Simulation summary

With PBEsol, we obtain for a neutral Cu vacancy in CaCuF6 (space group R-3) (32-atom cell, from the pure elements) a formation energy of 8.91 eV.

Calculations on Au4In2SnSb(100) (space group I4/mmm) (t_film = 11.2 Å) with HISS yield a calculated band gap of 0.00 eV.

Calculations on Ta_Ti (site 1 of 5) in TiAl (space group P3m1) (sublattice concentration 1/20) with PBEsol yield a substitution energy of 0.35 eV.

Calculations on Nb_Ta (site 2 of 4) in Ta4WTiC6 (space group P3m1) (sublattice concentration 1/16) with HSE06 (remark: doubtful: the cells may differ in a second way, such as a distortion that only some of them made, so their differences needn't come from the stated change) yield a density of states within about 0.4 eV of the Fermi level of 0.247 states/eV per atom.